DFT results

HSE06+SOC gives conduction-band electrons in cesium strontium fluoride (Pm-3m) a highest power factor normalised by the relaxation time at 300 K of 2.8 ×10¹⁰ W/(m K² s), a highest power factor normalised by the relaxation time at 600 K of 7.9 ×10¹⁰ W/(m K² s) and a highest power factor normalised by the relaxation time at 900 K of 14 ×10¹⁰ W/(m K² s).